{"formula": "Zr2Ru6C", "sg": "Fm-3m, #225", "case": "at the lattice parameters of Ti2Ru6C", "xc": "GGA-PBEsol", "589 nm reflectivity [%]": 45.91, "n(589 nm)": 3.519, "k (589 nm)": 2.367, "n(193 nm)": 1.453, "k (193 nm)": 2.519}
{"formula": "HAlS2", "sg": "Pmn2_1, #31", "xc": "HSE06+D3(BJ)", "remark": "doubtful", "589 nm reflectivity [%]": 15.56, "n(589 nm)": 2.303, "k (589 nm)": 0.000}
{"formula": "NiPt", "sg": "Amm2, #38", "xc": "r²SCAN", "589 nm reflectivity [%]": 67.73, "n(589 nm)": 2.581, "k (589 nm)": 4.379, "n(193 nm)": 1.287, "k (193 nm)": 1.609}
{"formula": "TaW5Mo4", "sg": "P4/mmm, #123", "case": "(001) biaxial strain, ε∥ = +3%, ε⊥ = 0", "xc": "GGA-PBEsol", "589 nm reflectivity [%]": 57.88, "n(589 nm)": 3.893, "k (589 nm)": 3.610, "n(193 nm)": 0.945, "k (193 nm)": 2.982}
{"formula": "Cu6CoNi", "sg": "P-6m2, #187", "xc": "r²SCAN", "589 nm reflectivity [%]": 64.49, "n(589 nm)": 2.194, "k (589 nm)": 3.809, "n(193 nm)": 1.063, "k (193 nm)": 1.781}
{"formula": "PrMo2Si2C", "sg": "P4/mmm, #123", "case": "(001) biaxial strain, ε∥ = -2.25%, ε⊥ = 0", "xc": "r²SCAN", "589 nm reflectivity [%]": 52.65, "n(589 nm)": 3.204, "k (589 nm)": 3.064, "n(193 nm)": 1.994, "k (193 nm)": 2.436}
{"formula": "TiNi4Al5", "sg": "P4/mmm, #123", "case": "-1% (001) biaxial strain", "xc": "TM", "589 nm reflectivity [%]": 50.69, "n(589 nm)": 2.367, "k (589 nm)": 2.805, "n(193 nm)": 1.651, "k (193 nm)": 2.299}
{"formula": "Ga5H9", "sg": "I4mm, #107", "case": "at a pressure of 1 GPa", "xc": "G0W0+BSE", "589 nm reflectivity [%]": 14.57, "n(589 nm)": 2.235}
{"formula": "Cs5AuO2Te", "sg": "P4/mmm, #123", "case": "+1.5% [001] uniaxial strain, lateral dimensions fixed", "xc": "HSE", "589 nm reflectivity [%]": 10.53, "n(589 nm)": 1.960, "k (589 nm)": 0.000, "n(193 nm)": 1.523, "k (193 nm)": 0.566}
{"formula": "CaHgGe", "sg": "P6_3/mmc, #194", "xc": "MS1", "589 nm reflectivity [%]": 62.79, "n(589 nm)": 3.813, "k (589 nm)": 4.222, "n(193 nm)": 1.092, "k (193 nm)": 1.962}
{"formula": "Si2Te3 (disilicon tritelluride)", "sg": "P-31m, #162", "xc": "LAK", "589 nm reflectivity [%]": 40.15, "n(589 nm)": 4.175, "k (589 nm)": 1.061, "n(193 nm)": 1.342, "k (193 nm)": 2.509}
{"formula": "TiTaGe", "sg": "P4/nmm, #129", "xc": "r²SCAN", "589 nm reflectivity [%]": 51.71, "n(589 nm)": 3.602, "k (589 nm)": 2.943, "n(193 nm)": 2.029, "k (193 nm)": 2.391}